First-principles data

Task: estimate the r²SCAN result for a Zn atom (bonded to 4 O; 2.72 Å from the defect) at interstitial H (charge -1; as H on metal; nearest metals Zn at 1.8 Å, In at 1.9 Å, Ga at 2.6 Å, Zn at 2.7 Å and Ga at 3.4 Å) in low-density a-InGaZnO4 (ρ = 5.53 g/cm³) (remark: not checked against measurements; a learned potential made the glass; usually not the lowest form at this charge; without the cell's charged background, about 0.2 eV higher per unit of positive charge; with the core hole its sign may differ).
Answer: initial-state Zn 1s binding-energy shift (relative to its element's mean in the defect-free film) 0.04 eV and initial-state Zn 1s binding-energy shift (relative to the same atom without the defect) 0.04 eV

Q: What does r²SCAN give for a Zn atom (bonded to 4 O; to 5 O without the defect; 2.42 Å from the defect) at an O vacancy holding one H (charge -1; as H on metal; the missing O was bonded to 1 In and 3 Zn; nearest metals Zn at 2.0 Å, Zn at 2.1 Å, Zn at 2.4 Å, In at 2.5 Å and Zn at 3.1 Å) in amorphous InZnO_x (In/Zn = 1/3) (remark: not checked against measurements; a learned potential made the glass; it may ionize in a larger cell; metals trap two of the electrons, and in HSE06 such forms are almost never as stable as charge +1; includes a lasting rearrangement of the glass; without the cell's charged background, about 0.2 eV higher per unit of positive charge; with the core hole its sign may differ)?
A: The initial-state Zn 1s binding-energy shift (relative to its element's mean in the defect-free film) is 0.63 eV and the initial-state Zn 1s binding-energy shift (relative to the same atom without the defect) is 0.42 eV.

Q: What does r²SCAN give for a Zn atom (bonded to 4 O; 2.27 Å from the defect) at an O vacancy holding two H (charge +2; as one H on metal and a hydroxyl; the missing O was bonded to 1 In and 3 Zn; nearest metals Zn at 1.8 Å, In at 2.0 Å, Zn at 2.4 Å, Zn at 2.4 Å and In at 3.6 Å) in amorphous indium gallium zinc oxide with an atomic ratio of In:Ga:Zn = 5:1:6 (remark: not checked against measurements; a learned potential made the glass; includes a lasting rearrangement of the glass; without the cell's charged background, about 0.2 eV higher per unit of positive charge; with the core hole its sign may differ)?
A: The initial-state Zn 1s binding-energy shift (relative to its element's mean in the defect-free film) is 0.16 eV and the initial-state Zn 1s binding-energy shift (relative to the same atom without the defect) is 0.15 eV.

Task: estimate the r²SCAN result for a Zn atom (bonded to 4 O; 3.92 Å from the defect) at an O vacancy (charge 0; the missing O was bonded to 1 In and 3 Zn; nearest metals Zn at 1.5 Å, Zn at 1.7 Å, Zn at 1.8 Å, In at 2.3 Å and Zn at 3.3 Å) in amorphous indium gallium zinc oxide with an atomic ratio of In:Ga:Zn = 1:1:4 (remark: not checked against measurements; a learned potential made the glass; with the core hole its sign may differ).
Answer: initial-state Zn 1s binding-energy shift (relative to its element's mean in the defect-free film) 0.15 eV and initial-state Zn 1s binding-energy shift (relative to the same atom without the defect) 0.12 eV

Task: estimate the r²SCAN result for a Zn atom (bonded to 4 O; 2.66 Å from the defect) at interstitial H (charge -1; as a hydroxyl; nearest metals Zn at 2.4 Å, Zn at 2.4 Å, Zn at 2.6 Å, Zn at 2.7 Å and In at 2.7 Å) in amorphous In-Ga-Zn oxide (In:Ga:Zn = 1:3:6) (remark: not checked against measurements; a learned potential made the glass; it may ionize in a larger cell; metals trap two of the electrons, and in HSE06 such forms are almost never as stable as charge +1; without the cell's charged background, about 0.2 eV higher per unit of positive charge; with the core hole its sign may differ).
Answer: initial-state Zn 1s binding-energy shift (relative to its element's mean in the defect-free film) 0.13 eV and initial-state Zn 1s binding-energy shift (relative to the same atom without the defect) 0.13 eV

Task: estimate the r²SCAN result for a Zn atom (bonded to 5 O; 2.71 Å from the defect) at interstitial H (charge -1; as a hydroxyl; nearest metals Zn at 2.4 Å, Ga at 2.4 Å, Zn at 2.4 Å, Zn at 2.7 Å and Zn at 2.7 Å) in amorphous Ga-Zn oxide (Ga:Zn = 1:2) (remark: not checked against measurements; a learned potential made the glass; metals trap two of the electrons, and in HSE06 such forms are almost never as stable as charge +1; without the cell's charged background, about 0.2 eV higher per unit of positive charge; with the core hole its sign may differ).
Answer: initial-state Zn 1s binding-energy shift (relative to its element's mean in the defect-free film) -0.10 eV and initial-state Zn 1s binding-energy shift (relative to the same atom without the defect) -0.10 eV

Task: estimate the r²SCAN result for a Zn atom (bonded to 4 O; 3.64 Å from the defect) at an O vacancy holding one H (charge +1; as H on metal; the missing O was bonded to 3 In and 1 Zn; nearest metals Zn at 1.8 Å, In at 2.1 Å, In at 2.5 Å, In at 2.6 Å and Zn at 3.6 Å) in amorphous indium gallium zinc oxide with an atomic ratio of In:Ga:Zn = 3:1:2 (remark: not checked against measurements; a learned potential made the glass; without the cell's charged background, about 0.2 eV higher per unit of positive charge; with the core hole its sign may differ).
Answer: initial-state Zn 1s binding-energy shift (relative to its element's mean in the defect-free film) 0.00 eV and initial-state Zn 1s binding-energy shift (relative to the same atom without the defect) -0.05 eV

Q: What does r²SCAN give for a Zn atom (bonded to 4 O; 3.86 Å from the defect) at an O vacancy (charge +2; the missing O was bonded to 2 In and 2 Zn; nearest metals In at 2.2 Å, Zn at 2.3 Å, Zn at 2.4 Å, In at 2.5 Å and In at 3.4 Å) in amorphous indium gallium zinc oxide with an atomic ratio of In:Ga:Zn = 4:2:3 (remark: not checked against measurements; a learned potential made the glass; without the cell's charged background, about 0.2 eV higher per unit of positive charge; with the core hole its sign may differ)?
A: The initial-state Zn 1s binding-energy shift (relative to its element's mean in the defect-free film) is 0.26 eV and the initial-state Zn 1s binding-energy shift (relative to the same atom without the defect) is 0.15 eV.